Calculated properties

[HSE06+rVV10 on r2SCAN+rVV10 geometries] Al (single atom) / free-standing pristine hexagonal SiO₂ bilayer (remark: not checked against measurements): penetration barrier through the sheet from the landing site = 0.94 eV
[HSE06+rVV10 on r2SCAN+rVV10 geometries] one Sb atom on free-standing monolayer 1H-WSe2 with two Se vacancies, one in each face and as close as they can be (remark: not checked against measurements): penetration barrier through the sheet from the landing site = 2.45 eV
[HSE06+rVV10 on r2SCAN+rVV10 geometries] one Cr atom on free-standing monolayer h-BN with a single B vacancy, at 4% biaxial tension (remark: not checked against measurements; leaving the opening costs more): penetration barrier through the sheet from the landing site = 0.64 eV
[HSE06+rVV10 on r2SCAN+rVV10 geometries] one Ir atom on free-standing pristine monolayer InSe (remark: not checked against measurements; a trap on the path costs more to leave): penetration barrier through the sheet from the landing site = 0.72 eV
[RPBE on r2SCAN+rVV10 geometries] single Ta atom on freestanding 1T-SnS₂ monolayer with two S vacancies at nearest sites on opposite faces (remark: not checked against measurements; a trap on the path costs more to leave): penetration barrier through the sheet from the landing site = 0.67 eV
[r2SCAN+rVV10] single Pd atom on freestanding monolayer 1H-WSe₂ with one W and three adjacent Se atoms removed from the upper face (remark: not checked against measurements; leaving the opening costs more): crossing barrier from the upper face to the lower face, with the landed adatom as initial state = 0.43 eV, permeation barrier through the sheet from the lower side, relative to the adsorption site where the atom lands = 0.02 eV, energy barrier for passing through the monolayer from its lowest-energy site = 0.55 eV
[r2SCAN+rVV10] Cr adatom on free-standing graphene with a divacancy having 4 edge C atoms substituted by O (remark: not checked against measurements; may not be converged; assumes that the spin changes freely; leaving the opening costs more): penetration barrier through the sheet from the landing site = 0.21 eV, energy barrier for passing through the monolayer from its lowest-energy site = 1.08 eV
[rev-vdW-DF2 on r2SCAN+rVV10 geometries] one Ag adatom on a free-standing one-layer h-BN sheet with a single B vacancy whose 3 rim atoms are O in place of the host atoms (remark: not checked against measurements): penetration barrier through the sheet from the landing site = 3.62 eV
[r2SCAN+rVV10] one Mo atom on free-standing pristine monolayer 1H-MoTe2 (remark: not checked against measurements; a trap on the path costs more to leave; assumes that the spin changes freely): penetration barrier through the sheet from the landing site = 1.07 eV
[r2SCAN+rVV10] single K atom on suspended single-layer 1H-WSe₂ with one V_Se in the top face (remark: not checked against measurements): crossing barrier from the upper face to the lower face, with the landed adatom as initial state = 8.59 eV, permeation barrier through the sheet from the lower side, relative to the adsorption site where the atom lands = 8.05 eV
[RPBE-D3(0) on r2SCAN+rVV10 geometries] isolated O atom on suspended pristine monolayer h-BN (remark: r2SCAN+rVV10 missed the one such barrier measured; bonds of the sheet break open; the atom probably desorbs more easily than it passes; partly strain, at r2SCAN+rVV10's lattice constant): penetration barrier through the sheet from the landing site = 3.59 eV
[r2SCAN+rVV10] Mo single atom + V_S(top) in free-standing 1T-SnS₂ monolayer (remark: not checked against measurements; from below, a trap on the path costs more to leave; the highest hop lies on one face, not in the crossing): crossing barrier from the upper face to the lower face, with the landed adatom as initial state = 1.08 eV, permeation barrier through the sheet from the lower side, relative to the adsorption site where the atom lands = 1.57 eV